isolated neutral Al–Ag atom pair, b = 0 trajectory on the lowest electronic state found, as a function of relative translational energy by scalar-relativistic PBE0 (remark: not checked against measurements) → distance of closest approach r_0 at E = 1000 eV 0.525 Å, distance of closest approach r_0 at E = 3000 eV 0.3544 Å